Simulation summary

GGA-PBEsol predicts that Au8S in F-43m (at 4 GPa) has an average DOS within approximately ±0.2 eV of the Fermi level of 0.136 states/eV per atom.
GGA-PBEsol predicts that C2Ge2Si3Sn in #6 has an average DOS within approximately ±0.2 eV of the Fermi level of 0.070 states/eV per atom.
GGA-PBEsol gives BiKO6Ru2 in #123 an average DOS within approximately ±0.2 eV of the Fermi level of 0.526 states/eV per atom.
GGA-PBE gives CrN4Sc2Si in #187 an average DOS within approximately ±0.2 eV of the Fermi level of 0.351 states/eV per atom, a spin polarization around the Fermi energy of -16.64 % and a maximum local spin moment of 2.524 Bohr magnetons.
r²SCAN gives AuMn in #221 (remark: not the ground state) an average DOS within approximately ±0.2 eV of the Fermi level of 0.421 states/eV per atom, an avg. Fermi velocity v_F of 9.161 10⁵ m/s, a spin polarization around the Fermi energy of -34.76 % and a maximum local spin moment of 4.157 Bohr magnetons. As measured, AuMn (phase not stated) has an ordered moment of 4.6 μB (for Mn, neutron diffraction).
RPBE predicts that AgMn3Ni2P3 in #38 (-0.8% biaxial strain in the (001) plane) has an average DOS within approximately ±0.2 eV of the Fermi level of 0.625 states/eV per atom, a spin polarization around the Fermi energy of -26.11 % and a maximum local spin moment of 2.333 Bohr magnetons.
GGA-PBEsol predicts that Li2Cd2NP in R3m (+4.5% shear strain between [0001] and [11-20]) has an average DOS within approximately ±0.2 eV of the Fermi level of 0.055 states/eV per atom, an energy relative to the unstrained structure of 4.147 meV atom⁻¹ and a shear stress τ of 1.917 GPa.
r²SCAN gives Ag2La in #74 (+3% biaxial strain in the (010) plane, other dimensions held) an average DOS within approximately ±0.2 eV of the Fermi level of 0.863 states/eV per atom, an energy relative to the unstrained structure of 21.53 meV atom⁻¹ and a mean in-plane stress σ_∥ (positive = tensile) of 4.311 GPa.